RhZr2Sc in P4mm by DFT-r2SCAN → imaginary part of the interband dielectric function at 0.5 eV 70, imaginary part of the interband dielectric function at 0.75 eV 51, imaginary part of the interband dielectric function at 1 eV 40, imaginary part of the interband dielectric function at 1.25 eV 37, imaginary part of the interband dielectric function at 1.5 eV 29, imaginary part of the interband dielectric function at 2 eV 20
Sn4Pd2Sb in R-3m by DFT-r2SCAN → imaginary part of the interband dielectric function at 0.5 eV 101, imaginary part of the interband dielectric function at 0.75 eV 62, imaginary part of the interband dielectric function at 1 eV 40, imaginary part of the interband dielectric function at 1.25 eV 35, imaginary part of the interband dielectric function at 1.5 eV 29, imaginary part of the interband dielectric function at 2 eV 20